First-principles data

Within DFT (PBEsol), the (11-20) face of O3-LiMoO2 (6.9 Å thick layer) is found to have a surface energy σ of 1.87 J/m2.